Simulation summary

## CdGeLi2S4 (space group Fmm2)
r²SCAN results
remark: doubtful
hole eff. mass (directional harmonic avg.): 0.895 mₑ

## BaIn2Te4 (space group P4/nbm)
MS-PBEl results
hole eff. mass (directional harmonic avg.): 0.316 mₑ

## ordered Ba2Si0.5Ge0.5Te4 (space group Pm)
GAM results
hole eff. mass (directional harmonic avg.): 0.468 mₑ
formation energy referenced to the P21/m phases of Ba2SiTe4 and Ba2GeTe4: 0.646 meV/atom

## RbSiH3 (space group P21/m)
PBEsol results
hole eff. mass (directional harmonic avg.): 1.332 mₑ
Hill-averaged shear modulus GH: 7.47 GPa
VRH Young's modulus: 18.66 GPa
Poisson's ratio (Hill): 0.249
longitudinal wave speed cL in a polycrystal: 3.149 km/s

## ZrAuGa (space group F-43m)
PBEsol results
remark: doubtful
hole eff. mass (directional harmonic avg.): 0.273 mₑ

## BiGeScTe4 (space group R3m)
optB88-vdW results
hole eff. mass (directional harmonic avg.): 0.202 mₑ

## Ba2S3Se2Si (space group Cm)
r²SCAN results
hole eff. mass (directional harmonic avg.): 1.150 mₑ

## Be2In4SiGeN8 (space group Amm2)
AM05 results
hole eff. mass (directional harmonic avg.): 0.351 mₑ

## ordered Ca2Mg0.5Cd0.5PAs (space group Cm)
vdW-DF results
hole eff. mass (directional harmonic avg.): 0.456 mₑ

## Br2I2LiMnNa (space group C2)
r2SCAN+rVV10 results
hole eff. mass (directional harmonic avg.): 1.634 mₑ
maximum local spin moment: 4.492 μ_B

## ZnIn2Se2S2 (space group Cmm2)
v2-sregTM results
hole eff. mass (directional harmonic avg.): 0.379 mₑ

## H2Mg2PRa2Sb (space group Pm)
r²SCAN results
remark: doubtful
hole eff. mass (directional harmonic avg.): 0.603 mₑ